Calculated properties

Calculations on V_Na (q = 0) in sodium metagermanate [#8] (supercell size: 36 atoms) with GAM yield a total magnetic moment per cell of 1 μB and a maximum local spin moment of 0.209 μB. With r2SCAN, we obtain for Sn substituting for Zn (next to 2 Ga and 1 Zn) in Hf2Zn3Ga [Pmm2] (1 in 18) a lattice constant a of 3.163 angstrom, a lattice parameter b of 4.294 angstrom, a c of 7.404 angstrom, an average nearest-neighbor distance at the 3-coordinate dopant site of 2.608 angstrom and a change in average atomic volume of 1.386 %. With evGW0@PBEsol, we obtain for Mg2ZnO3 (magnesium zinc oxide) [#65] a theoretical widest band gap in the vicinity of the Fermi level of 4.660 eV and a theoretical gap between the highest occupied and lowest unoccupied levels of 4.660 eV. With PET-OMat-S (machine-learned potential), we obtain for Ga_Al (site 1 of 2) in CuAl3 intermetallic [#139] (1 out of 24) a substitution energy of 0.09 eV.